Simulation summary

Compound  System  Theory  Equilibrium length of the product's new Ge-Br bond [Å]
Ge(100)-(2×1), with one OH and one H on each dimer, and every OH on the same side of the row  etch step (*Ge)2(*GeH)Ge(OH) + HBr(g) → (*Ge)2(*GeH)GeBr + H2O(g) (HBr replacing OH), at the Ge that starts bonded to O at 1.80, Ge at 2.44, Ge at 2.45 and Ge at 2.52 Å, whose 1.80 Å bond breaks, 1.28 nm² cell  r2SCAN+rVV10  2.36